| Crystal | Space group | System | Method | Remark | Result |
|---|---|---|---|---|---|
| Ag5Al3 | Cm | neutral Ag vacancy (V_Ag) (site 1 of 4), 32-atom cell | r2SCAN | - | density of states N(E) averaged over approximately EF ± 0.4 eV 0.247 states/eV per atom |
| La6PtS2Se3 | P-1 | neutral Se vacancy (V_Se) (site 2 of 2), 36-atom cell | r2SCAN | - | density of states N(E) averaged over approximately EF ± 0.4 eV 0.643 states/eV per atom |
| Ag2RuV | P4/nmm | neutral vanadium antisite on the Ru site, 32-atom cell | r2SCAN | - | density of states N(E) averaged over approximately EF ± 0.4 eV 0.531 states/eV per atom |
| Ge6Os7Yb4 | Im-3m | - | r2SCAN+SOC | - | density of states N(E) averaged over approximately EF ± 0.4 eV 2.063 states/eV per atom |
| alpha-OSn | - | Pt replacing Sn (Pt_Sn), 1 in 16 | r2SCAN | - | density of states N(E) averaged over approximately EF ± 0.4 eV 0.024 states/eV per atom |
| NiCu11Sn4 | Pmm2 | neutral C interstitial, 32-atom cell | HSE06 | - | density of states N(E) averaged over approximately EF ± 0.4 eV 0.203 states/eV per atom |
| AlB2-type B2Hf | - | Cr replacing Hf (Cr_Hf), 1 in 8 | TM | doubtful | density of states N(E) averaged over approximately EF ± 0.4 eV 0.207 states/eV per atom; total magnetization of the cell 0.033 Bohr magnetons; max. atomic spin moment ms 0.039 Bohr magnetons |
| Co2Ag2CuRu | C2/m | - | PBEsol | - | density of states N(E) averaged over approximately EF ± 0.4 eV 0.947 states/eV per atom; spin polarisation near the Fermi level -39.45 %; max. atomic spin moment ms 1.850 Bohr magnetons |
| Hf2NbO8Ti | Pmm2 | Er replacing Hf (Er_Hf) (site 2 of 2), 1 in 4 | r2SCAN | - | density of states N(E) averaged over approximately EF ± 0.4 eV 0.300 states/eV per atom; spin polarisation near the Fermi level -58.03 %; total magnetization of the cell 2.521 Bohr magnetons; max. atomic spin moment ms 2.895 Bohr magnetons |
| Sb5Sc8Sn | I-4 | - | LDA | - | density of states N(E) averaged over approximately EF ± 0.4 eV 0.939 states/eV per atom |
| Al7Y3Zn2 | R-3m | neutral Al antisite on the Zn site (Al_Zn), 48-atom cell | PBEsol | doubtful | density of states N(E) averaged over approximately EF ± 0.4 eV 0.358 states/eV per atom |
| AsCu3Te4 | I-42m | Ge replacing As (Ge_As), 1 in 4 | r2SCAN+SOC | - | density of states N(E) averaged over approximately EF ± 0.4 eV 0.352 states/eV per atom |
| Ag5AlAu2 | Pbam | neutral Ag antisite on the Al site (Ag_Al), 32-atom cell | r2SCAN | - | density of states N(E) averaged over approximately EF ± 0.4 eV 0.256 states/eV per atom |
| Te2Ti6Zn | P-62m | neutral Zn antisite on the Ti site (Zn_Ti) (11-fold site), 27-atom cell | PBEsol | - | density of states N(E) averaged over approximately EF ± 0.4 eV 0.846 states/eV per atom |
| Hf3N5TiZr | R3m | C replacing N (C_N) (site 2 of 5), 1 in 20 | r2SCAN+SOC | - | density of states N(E) averaged over approximately EF ± 0.4 eV 0.318 states/eV per atom |
| Mg4Pd3 | R-3 | neutral Pd vacancy (V_Pd), 28-atom cell | SOGGA | doubtful | density of states N(E) averaged over approximately EF ± 0.4 eV 0.389 states/eV per atom |
| L12 Fe3Ga | - | Pb replacing Fe (Pb_Fe), 1 in 24 | HSE06 | doubtful: the cells may differ in a second way, such as a distortion that only some of them made, so their differences needn't come from the stated change | density of states N(E) averaged over approximately EF ± 0.4 eV 0.321 states/eV per atom; spin polarisation near the Fermi level -30.12 %; total magnetization of the cell 66.65 Bohr magnetons; max. atomic spin moment ms 3.175 Bohr magnetons |
| As2HfW | Pmc2_1 | - | PBEsol | - | density of states N(E) averaged over approximately EF ± 0.4 eV 0.382 states/eV per atom |
| CaN6Zr5 | C2/m | - | HSE06 | - | density of states N(E) averaged over approximately EF ± 0.4 eV 0.227 states/eV per atom |
| Cr3Ni12Zn | P4/mmm | Pd substituting for Ni (site 1 of 5), 8.33% Pd | LDA | - | density of states N(E) averaged over approximately EF ± 0.4 eV 1.248 states/eV per atom; spin polarisation near the Fermi level 49.29 %; total magnetization of the cell 5.012 Bohr magnetons; max. atomic spin moment ms 2.527 Bohr magnetons |
| LaCr2P2 | I4/mmm | V substituting for Cr, 1 in 10 | PBEsol | - | density of states N(E) averaged over approximately EF ± 0.4 eV 0.910 states/eV per atom; spin polarisation near the Fermi level 21.79 %; total magnetization of the cell 6.268 Bohr magnetons; max. atomic spin moment ms 0.760 Bohr magnetons |
| AlB2-type B2Mg | P6/mmm | Ru replacing Mg (Ru_Mg), 1 in 18 | vdW-DF3-opt1 | - | density of states N(E) averaged over approximately EF ± 0.4 eV 0.235 states/eV per atom |
| Ni3Pt2 | I4/mmm | - | LDA | - | density of states N(E) averaged over approximately EF ± 0.4 eV 1.720 states/eV per atom; spin polarisation near the Fermi level -35.11 %; max. atomic spin moment ms 0.628 Bohr magnetons |
| GaIn9Sn2 | P4/mmm | - | LDA | - | density of states N(E) averaged over approximately EF ± 0.4 eV 0.490 states/eV per atom |
| BaPdAgSb2 | Cmme | Bi substituting for Sb (4-fold site), 1 in 12 | r2SCAN+SOC | - | density of states N(E) averaged over approximately EF ± 0.4 eV 0.366 states/eV per atom |
| Al5Mn | P6_322 | neutral Mn antisite on the Al site (Mn_Al) (site 1 of 3), 36-atom cell | PBEsol | - | density of states N(E) averaged over approximately EF ± 0.4 eV 0.408 states/eV per atom; spin polarisation near the Fermi level -10.74 %; total magnetization of the cell 5.558 Bohr magnetons; max. atomic spin moment ms 2.664 Bohr magnetons |
| MgOSc3 | Pm-3m | neutral Sc vacancy (V_Sc), 40-atom cell | r2SCAN | - | density of states N(E) averaged over approximately EF ± 0.4 eV 0.651 states/eV per atom |
| Ag2CaGaS4 | I-42m | - | OFR2 | - | density of states N(E) averaged over approximately EF ± 0.4 eV 0.238 states/eV per atom |
| Al3Ca2Rh | R-3m | neutral Rh vacancy (V_Rh), 24-atom cell | rev-vdW-DF2 | - | density of states N(E) averaged over approximately EF ± 0.4 eV 0.527 states/eV per atom |
| Sr2Ir2GaGe | P4mm | In substituting for Ge, 1 in 4 | HSE06 | - | density of states N(E) averaged over approximately EF ± 0.4 eV 0.380 states/eV per atom |
| AlNiSn | F-43m | - | r2SCAN | - | density of states N(E) averaged over approximately EF ± 0.4 eV 0.315 states/eV per atom |
| ε-Mn4N | - | Ag replacing Mn (Ag_Mn) (12-fold site), 1 in 32 | optPBE-vdW | - | density of states N(E) averaged over approximately EF ± 0.4 eV 1.215 states/eV per atom; spin polarisation near the Fermi level 11.62 %; total magnetization of the cell 90.1 Bohr magnetons; max. atomic spin moment ms 3.628 Bohr magnetons |